Calculated properties

Compound; System; Functional; Remark; Result
bare NiSi(010), in the setting Pnma, whose b is the shortest axis; "C atom (bonded to 3 H and C; one of 4 alike) of intact adsorbed Si(OEt)4, coverage 0.44 per nm²"; r2SCAN ΔSCF on r2SCAN+rVV10 geometries; "not checked against measurements; the thin slab distorts; the surface is metastable, as it has a lower form"; "core-level C 1s binding-energy shift (relative to C bonded to 3 H and C in gaseous Si(OEt)4, after adding the adsorbate-free surface's work function) -0.16 eV; initial-state part of the C 1s shift (relative to C bonded to 3 H and C in gaseous Si(OEt)4, after adding the adsorbate-free surface's work function) 1.56 eV; final-state (screening) part of the C 1s shift (relative to C bonded to 3 H and C in gaseous Si(OEt)4, after adding the adsorbate-free surface's work function) -1.72 eV"
In-Ga-O in the amorphous phase (In:Ga at. ratio 1:2); "Ga atom (with a share of the trapped electrons; neighbours O at 1.83, 1.90 and 1.96 Å; nearest metal Ga at 2.41 Å; 2.01 Å from the defect) at an O vacancy (charge 0; the missing O was bonded to 3 Ga; nearest metals Ga at 1.6 Å, Ga at 2.0 Å, Ga at 2.1 Å, In at 3.3 Å and Ga at 3.4 Å)"; LAK on r2SCAN geometries; "such values missed their lab check; a learned potential made the glass; includes a lasting rearrangement of the glass"; "quadrupole coupling C_Q of ⁷¹Ga -31.8 MHz; field-gradient asymmetry η 0.28"
Hf0.5Zr0.5O2/SiO2 gate stack on Si(001); "O vacancy (charge 0; 0.1 Å into the amorphous SiO2 from the SiO2/Hf0.5Zr0.5O2 interface nearest the channel's lower face; nearest its centre are Hf at 1.9 Å, Zr at 2.0 Å and O at 2.3 Å) in a stack"; PBEsol on HSE06 geometries; "atoms' shifts narrowly missed their lab check; one small model of the interface"; "initial-state Si 2p binding-energy shift caused by the defect (one atom 3.7 Å from the defect's centre) 0.05 eV; initial-state Hf 4f binding-energy shift caused by the defect (one atom 3.8 Å from the defect's centre) 0.03 eV; initial-state O 1s binding-energy shift caused by the defect (one atom 3.8 Å from the defect's centre) -0.21 eV"
zincblende SiC; Fe incorporated on the Si sublattice (Fe_Si), 3C polytype, charge -1, spin 5/2, about Td symmetry, nucleus: C with 4 Si at 1.87 to 1.89 Å, 4.77 Å from the atom with the most spin, mean of 12 alike; DD-PBE0 on HSE06 geometries; -; "isotropic ¹³C hyperfine coupling a 2.28 MHz; axial ¹³C hyperfine coupling b (A∥ = a + 2b) 0.45 MHz; net spin on the atom (in its Voronoi cell) 0.015 electrons"